Computed values

| Formula | Space group | System | Theory | Average volume per atom [A^3/atom] |
|---|---|---|---|---|
| ZrNb3Al2C2 | P3m1 | pressure: 3 GPa | MACE-MPA-0 (machine-learned potential) | 15 |
| TaSiCSn | Pmm2 | pressure: 7.5 GPa | PET-OMat-S (machine-learned potential) | 16 |